## O_i near Al2O3/Ga-terminated GaAs(001), 0.7 Å into the GaAs from interface 2, the lower cation-terminated (001) face of GaAs against Al2O3, bonded to 4 Al at charge 0, bonded to 2 Al at charge -2
HSE results
remark: one site in one model; the defect moves or rebonds away from this site; its depth differs with its charge; this method missed its lab check
E_t − E_v (0/-2), GaAs: 0.80 eV
E_CBM(GaAs) − ε(0/-2): 0.44 eV
thermodynamic transition level ε(0/-2) relative to the valence band maximum of amorphous Al2O3: 3.56 eV
E_CBM(a-Al2O3) − ε(0/-2): 1.88 eV

## oxygen vacancy near the HfO2/GaAs(110) interface, 0.8 Å into the amorphous HfO2 from interface 1, the upper (110) face of GaAs against HfO2, at a site bonded to 1 Ga + 2 Hf
TASK results
remark: one site in one model; one charge is only metastable; the same calculation in HSE06 missed its lab check
E_t − E_v (+1/0), GaAs: -0.44 eV